| compound | system | theory | remark | surface stress along the 5.18 Å cell edge (tensile positive) [N/m] | diagonal component of the surface stress tensor perpendicular to the 5.18 Å lattice vector (tension taken as positive) [N/m] | absolute off-diagonal component of the surface stress tensor, with one axis along the 5.18 Å cell edge [N/m] |
|---|---|---|---|---|---|---|
| freestanding (-101)-oriented monoclinic HfO2 (P21/c) thin film with a thickness of 6 cation layers | bare surfaces | r²SCAN+rVV10 | not checked against measurements | -4.14 | 1.46 | 0.02 |